TaBr5 adsorbed on Al-terminated Al3Ta(110) precovered with 3.6 CH3CH(CH2)CH3 per nm², 1.4 nm² cell by optB88-vdW//rev-vdW-DF2 (remark: a rough estimate, and no saddle; the path's top lies elsewhere) → barrier to passage of the molecule through the surface layer, measured from the gas phase 0.83 eV
MoBr4 adsorbed on Si-terminated tetragonal MoSi2(112) precovered with 8.1 Cl per nm², 1.24 nm² cell by r²SCAN+rVV10//rev-vdW-DF2 (remark: the layer has a lower arrangement that the search missed; may include a further rebuilding of the surface; a rough estimate, and no saddle) → barrier to passage of the molecule through the surface layer, measured from the gas phase 0.70 eV